{"formula": "Er-123 (Cu₃ErBa₂O₇)", "xc": "r2SCAN meta-GGA", "5p-projected electron count per Ba site in the occupied bands": 5.9, "E_F-referenced center of mass of the occupied Ba 5p partial DOS [eV]": -10.91, "5d-projected electron count per Er site in the occupied bands": 1.2, "E_F-referenced center of mass of the occupied Er 5d partial DOS [eV]": -3.80, "3d-projected electron count per Cu site in the occupied bands": 9.2, "E_F-referenced center of mass of the occupied Cu 3d partial DOS [eV]": -2.82}